[r2SCAN on HSE06 geometries] ferroelectric orthorhombic HfO2, complex formed by a C atom occupying an O lattice site and a Ta atom occupying a Hf lattice site, charge 0, spin 1/2, on the O site with 3 Hf at a mean 2.10 Å, about C1 symmetry, nucleus: O with 3 Hf at 2.03 to 2.13 Å, 2.91 Å from the atom with the most spin (remark: this charge is never the stable one; the electron may be partly the host's own; in a test radical the isotropic part was over 25% off the all-electron value): isotropic hyperfine parameter a for ¹⁷O = -9.50 MHz, ¹⁷O dipolar hyperfine coupling T (A∥ = a_iso + 2T) = -2.90 MHz